Calculations on hexagonal CrSi2 ([0001] axis strained by +2.4%, remaining dimensions unchanged) with r2SCAN yield an electron band mass of 0.91 mₑ. In the lab, unstrained CrSi2 (C40, P6222) shows an electron mass of 7 m_e (density-of-states, approximate).
Calculations on zinc-blende BP (space group F-43m) with PBEsol yield an electron band mass of 0.31 mₑ. As measured, it has an electron mass of 0.67 m_e (zincblende, 300 K).
With r2SCAN, we obtain for AlNO4 (space group P63mc) an electron band mass of 0.68 mₑ.
Calculations on a 2D sheet of Ga2In2SSe3 (under an in-plane biaxial strain of +0.75%) with PBEsol yield an electron band mass of 0.19 mₑ.